Calculated properties

Crystal  System  Theory  Remark  Result
outward diffusion of C at the ferromagnetic Ni(111) surface  2.1 C atoms/nm², from its most stable site up to 2.15 Å deep to that on the surface  rev-vdW-DF2 + harmonic transition-state theory  this method missed its lab check  log10 of the rate constant in s⁻¹ (200 °C) -0.8; log10 of the rate constant in s⁻¹ (300 °C) 1.6; log10 of the rate constant in s⁻¹ (400 °C) 3.3
outward diffusion of F at the stepped Ir(211) surface  the most weakly bound atom of an adsorbed layer of 5.5 F atoms/nm² (4 per cell), with the others left on the surface, from its most stable site up to 2.15 Å deep to that on the surface  r²SCAN+rVV10 + harmonic transition-state theory on rescaled rev-vdW-DF2 geometries and vibrations  not checked against measurements; a host atom moved far off its site; metastable, as a structure with a displaced host atom lies lower; the saddle leads to a state with a displaced host atom  log10 of the rate constant in s⁻¹ (200 °C) 12.1; log10 of the rate constant in s⁻¹ (300 °C) 12.3; log10 of the rate constant in s⁻¹ (400 °C) 12.3
amorphous Hf2Si2O5N2  reaction Si-O + HBr → Si-Br + H-O of one molecule with one Si-O bond, at one 1.6 Å bond picked for a low transition state and for a low product, with the attacked Si bonded to 3 O and 1 N, and the leaving O to 1 Si and 1 Hf at an angle of 137° to the bond  transition-state theory on r²SCAN+rVV10  not checked against measurements; a learned potential made the glass; other bonds change too; the search is unsure in glasses with a metal; the highest of 2 saddles; includes the molecule's move from another atom, where it may react more easily; rough, as the saddle's unstable mode wasn't resolved; the attacked bond doesn't fully break; no tunnelling or back reaction  log10 of the rate constant in s⁻¹ (once the molecule is beside the bond, 400 °C) 8.9; log10 of the rate constant in s⁻¹ (once the molecule is beside the bond, 900 °C) 10.3
O out-diffusion at Sc-terminated ScSi(010)  axis convention c < a < b, Γ_O = 1.7 nm⁻², subsurface (0–2.15 Å) to surface, between the most stable sites  BEEF-vdW + harmonic transition-state theory on rescaled rev-vdW-DF2 geometries and vibrations  not checked against measurements; run without spin, though it may be magnetic  log10 of the rate constant in s⁻¹ (200 °C) -1.3; log10 of the rate constant in s⁻¹ (300 °C) 1.2; log10 of the rate constant in s⁻¹ (400 °C) 2.9
non-crystalline HfAl$_{2}$O$_{5}$  reaction Hf-O + NH3 → Hf-NH2 + H-O of one molecule with one Hf-O bond, for one 1.96 Å Hf–O bond selected for low product energy, attacked Hf coordinated by 6 O, leaving O by 2 Hf, Hf–O–Hf angle 139°  transition-state theory on r²SCAN+rVV10  not checked against measurements; a learned potential made the glass; other bonds change too; the search is unsure in glasses with a metal; includes the molecule's move from another atom, where it may react more easily; leaves out any barrier to the bond's final parting; no tunnelling or back reaction  log10 of the rate constant in s⁻¹ (once the molecule is beside the bond, 400 °C) 6.3; log10 of the rate constant in s⁻¹ (once the molecule is beside the bond, 900 °C) 9.2
amorphous SiBCN with 8% H (modelled as Si28B24N54C8H10)  reaction B-N + HBr → B-Br + H-N of one molecule with one B-N bond, at one 1.44 Å bond picked as typical, with the attacked B bonded to 2 N and 1 C, and the leaving N to 2 B and 1 Si at angles of 98° and 129° to the bond  transition-state theory on r²SCAN+rVV10  not checked against measurements; the glass is a bond-switching model; this glass's gap and easiest reactions may be those of defects; the attacked bond doesn't fully break; no tunnelling or back reaction  log10 of the rate constant in s⁻¹ (once the molecule is beside the bond, 400 °C) 11.8; log10 of the rate per bond in s⁻¹ (in equilibrium with the gas at 1 bar, 400 °C) -13.6; log10 of the rate constant in s⁻¹ (once the molecule is beside the bond, 900 °C) 12.4; log10 of the rate per bond in s⁻¹ (in equilibrium with the gas at 1 bar, 900 °C) -5.7
F penetration into Pd(111)  the most weakly bound atom of an adsorbed layer of 5.0 F atoms/nm² (3 per cell), with the others left on the surface, from its most stable site on the surface to that 2.15 to 4.3 Å deep  RPBE + harmonic transition-state theory on rescaled rev-vdW-DF2 geometries and vibrations  not checked against measurements; the saddle leads to a state with a displaced host atom  log10 of the rate constant in s⁻¹ (200 °C) -18.6; log10 of the rate constant in s⁻¹ (300 °C) -13.2; log10 of the rate constant in s⁻¹ (400 °C) -9.4
P diffusion into the stepped Ru(10$\bar{1}$5) surface  1.0 P nm⁻², incorporation from the most stable surface site into the most stable subsurface site (2.15–4.3 Å deep)  BEEF-vdW + harmonic transition-state theory on rescaled rev-vdW-DF2 geometries and vibrations  not checked against measurements; a lower route may have been missed  log10 of the rate constant in s⁻¹ (200 °C) -49.6; log10 of the rate constant in s⁻¹ (300 °C) -38.8; log10 of the rate constant in s⁻¹ (400 °C) -31.2
F diffusion into the Si/Ti-terminated Ti$_{5}$Si$_{3}$(0001) surface  F coverage 10.4 nm⁻² (5 per cell), least strongly bound atom, lowest-energy adsorption site → lowest-energy subsurface site (depth ≤ 2.15 Å), others stay on the surface  BEEF-vdW + harmonic transition-state theory on rescaled rev-vdW-DF2 geometries and vibrations  not checked against measurements; metastable, as a structure with one of the layer's atoms under the surface lies lower  log10 of the rate constant in s⁻¹ (200 °C) 2.6; log10 of the rate constant in s⁻¹ (300 °C) 4.4; log10 of the rate constant in s⁻¹ (400 °C) 5.6
F penetration into Mo(111)  F areal density 1.9 nm⁻², from the energetically preferred site in the top 2.15 Å to that 2.15–4.3 Å below the surface  BEEF-vdW + harmonic transition-state theory on rescaled rev-vdW-DF2 geometries and vibrations  not checked against measurements  log10 of the rate constant in s⁻¹ (200 °C) 5.0; log10 of the rate constant in s⁻¹ (300 °C) 6.3; log10 of the rate constant in s⁻¹ (400 °C) 7.2
amorphous H$_{12}$Si$_{108}$ (a-Si:H, 10 at.% H)  reaction Si-H + HCl → Si-Cl + H2 of one molecule with one Si-H bond, at a 1.5 Å bond chosen as representative, where the Si under attack has one H neighbor at 1.50 Å and three Si at 2.33, 2.35 and 2.48 Å, and the leaving H is bound to 1 Si  transition-state theory on r²SCAN+rVV10  not checked against measurements; a learned potential made the glass; may be several orders of magnitude too high; no tunnelling or back reaction  log10 of the rate constant in s⁻¹ (once the molecule is beside the bond, 25 °C) 8.6
non-crystalline GeS$_{2}$  reaction S-S + HBr → S-Br + H-S of one molecule with one S-S bond, at one 2.06 Å bond picked for a low transition state, with the attacked S bonded to 1 S and 1 Ge, and the leaving S to 2 S at an angle of 107° to the bond  transition-state theory on r²SCAN+rVV10  not checked against measurements; a learned potential made the glass; may be several orders of magnitude too high; the highest of 3 saddles; a higher saddle may lie on the way; no tunnelling or back reaction  log10 of the rate constant in s⁻¹ (once the molecule is beside the bond, 25 °C) -7.9; log10 of the rate per bond in s⁻¹ (in equilibrium with the gas at 1 bar, 25 °C) -9.9
inward diffusion of C at the TiN(100) surface  starting at the energetically preferred surface site and ending at the preferred site in the first 2.15 Å below the surface, 1.4 C atoms/nm²  BEEF-vdW + harmonic transition-state theory on rescaled rev-vdW-DF2 geometries and vibrations  not checked against measurements; run without spin, though it may be magnetic  log10 of the rate constant in s⁻¹ (200 °C) 11.8; log10 of the rate constant in s⁻¹ (300 °C) 11.9; log10 of the rate constant in s⁻¹ (400 °C) 12.0
amorphous porous organosilicate (SiCOH) with a 2:3 molar ratio of methyl groups to silicon (Si$_{27}$C$_{18}$O$_{45}$H$_{54}$ structural model)  reaction Si-CH3 + H2S → Si-SH + CH4 of one molecule with one Si-CH3 bond, attack on Si bonded to 3 O and 1 C, cleaving one 1.84 Å bond to C that carries 3 H and 1 Si, at 109°, 111° and 113° to that bond, site chosen for low product energy  transition-state theory on r²SCAN+rVV10  not checked against measurements; the glass is a bond-switching model; may be several orders of magnitude too high; no tunnelling or back reaction  log10 of the rate constant in s⁻¹ (once the molecule is beside the bond, 25 °C) -35.8; log10 of the rate per bond in s⁻¹ (in equilibrium with the gas at 1 bar, 25 °C) -37.6
non-crystalline Zr$_{2}$Al$_{2}$O$_{7}$  reaction Al-O + H2 → Al-H + H-O of one molecule with one Al-O bond, one representative site: d(Al–O) = 1.73 Å, attacked Al neighbors 4 O, leaving O neighbors 2 Al + 1 Zr, ∠Al–O–X = 117°, 130° from this bond  transition-state theory on r²SCAN+rVV10  not checked against measurements; a learned potential made the glass; other bonds change too; may be several orders of magnitude too high; the search is unsure in glasses with a metal; includes the molecule's move from another atom, where it may react more easily; rough, as the saddle's unstable mode wasn't resolved; the attacked bond doesn't fully break; no tunnelling or back reaction  log10 of the rate constant in s⁻¹ (once the molecule is beside the bond, 25 °C) -3.0
inward transport of atomic sulfur at the ZrSi$_{2}$ (021) facet terminated by silicon  in the c < a < b setting, S at 1.6 atoms/nm², going from its most stable surface site to its most stable site up to 2.58 Å beneath the surface  r²SCAN+rVV10 + harmonic transition-state theory on rescaled rev-vdW-DF2 geometries and vibrations  not checked against measurements  log10 of the rate constant in s⁻¹ (200 °C) -40.2; log10 of the rate constant in s⁻¹ (300 °C) -31.0; log10 of the rate constant in s⁻¹ (400 °C) -24.5
inward migration of N at the (0001) surface of ferromagnetic Co  N coverage 4.2 nm⁻² (2 per cell), least strongly bound atom, lowest-energy adsorption site → lowest-energy subsurface site (depth ≤ 2.15 Å), others stay on the surface  rev-vdW-DF2 + harmonic transition-state theory  not checked against measurements; a lower route may have been missed  log10 of the rate constant in s⁻¹ (200 °C) -2.9; log10 of the rate constant in s⁻¹ (300 °C) -0.1; log10 of the rate constant in s⁻¹ (400 °C) 1.8
N out-diffusion at Al-terminated Al$_{3}$Ti(110)  1.4 at./nm² of N, subsurface-to-surface migration between the most stable sites, starting depth up to 2.15 Å  BEEF-vdW + harmonic transition-state theory on rescaled rev-vdW-DF2 geometries and vibrations  not checked against measurements  log10 of the rate constant in s⁻¹ (200 °C) 2.6; log10 of the rate constant in s⁻¹ (300 °C) 4.4; log10 of the rate constant in s⁻¹ (400 °C) 5.6
non-crystalline GeSe  reaction Ge-Se + H2O → Ge-OH + H-Se of one molecule with one Ge-Se bond, at one 2.47 Å bond picked as typical, with the attacked Ge bonded to 2 Se and 2 Ge, and the leaving Se to 3 Ge at angles of 111° and 116° to the bond  transition-state theory on r²SCAN+rVV10  not checked against measurements; a learned potential made the glass; may be several orders of magnitude too high; no tunnelling or back reaction  log10 of the rate constant in s⁻¹ (once the molecule is beside the bond, 25 °C) -13.5; log10 of the rate per bond in s⁻¹ (in equilibrium with the gas at 1 bar, 25 °C) -18.7
inward transport of atomic nitrogen at the Al$_{3}$Ta (110) facet terminated by aluminum  N areal density 1.4 nm⁻², from the energetically preferred site in the top 2.15 Å to that 2.15–5 Å below the surface  rev-vdW-DF2 + harmonic transition-state theory  not checked against measurements  log10 of the rate constant in s⁻¹ (200 °C) -0.7; log10 of the rate constant in s⁻¹ (300 °C) 1.7; log10 of the rate constant in s⁻¹ (400 °C) 3.3
inward diffusion of N at the Si/Ti-terminated C54-TiSi2(131) surface  axes a < b < c, the most weakly bound atom of an adsorbed layer of 5.4 N atoms/nm² (4 per cell), with the others left on the surface, from its most stable site up to 2.15 Å deep to that 2.15 to 4.3 Å deep  rev-vdW-DF2 + harmonic transition-state theory  not checked against measurements; metastable, as a structure with a displaced host atom lies lower  log10 of the rate constant in s⁻¹ (200 °C) -8.5; log10 of the rate constant in s⁻¹ (300 °C) -4.8; log10 of the rate constant in s⁻¹ (400 °C) -2.1
S diffusion into the Al/Rh-terminated RhAl(110) surface  1.3 S nm⁻², incorporation from the most stable surface site into the most stable subsurface site (2.15–4.3 Å deep)  r²SCAN+rVV10 + harmonic transition-state theory on rescaled rev-vdW-DF2 geometries and vibrations  not checked against measurements; the saddle leads to a state with a displaced host atom  log10 of the rate constant in s⁻¹ (200 °C) -61.2; log10 of the rate constant in s⁻¹ (300 °C) -48.3; log10 of the rate constant in s⁻¹ (400 °C) -39.3
inward diffusion of H at the Si-terminated hexagonal MoSi$_{2}$(10$\bar{1}$1) surface  weakest-bound adatom at 9.8 H/nm² coverage (7 per cell), other adatoms staying on the surface, most stable surface site → most stable site within 2.15 Å below the surface, tunneling neglected  rev-vdW-DF2 + harmonic transition-state theory  not checked against measurements  log10 of the rate constant in s⁻¹ (200 °C) -0.9; log10 of the rate constant in s⁻¹ (300 °C) 1.5; log10 of the rate constant in s⁻¹ (400 °C) 3.2
inward transport of atomic sulfur at the IrSi (011) facet terminated by silicon  with b < a < c, S loading of 1.3 atoms/nm², from the most stable site in the first 2.15 Å beneath the surface to the most stable site 2.15–4.3 Å beneath it  r²SCAN+rVV10 + harmonic transition-state theory on rescaled rev-vdW-DF2 geometries and vibrations  not checked against measurements; metastable, as a structure with a displaced host atom lies over 1 eV lower; a whole plane shifted sideways, so it may depend on the slab's size  log10 of the rate constant in s⁻¹ (200 °C) -2.5; log10 of the rate constant in s⁻¹ (300 °C) 0.3; log10 of the rate constant in s⁻¹ (400 °C) 2.2